Calculated properties

Q: What does HISS give for the oxygen vacancy near the interface between amorphous Al$_{2}$O$_{3}$ and ZnO(11$\bar{2}$0) (site with 2 Al and 1 Zn neighbors in amorphous Al$_{2}$O$_{3}$, 1.3 Å away from interface 2) (remark: one site in one model; one charge is only metastable; a lower structure may be missing; the same calculation in HSE06 missed its lab check)?
A: The (+2/0) charge transition level above the VBM of ZnO is 4.18 eV.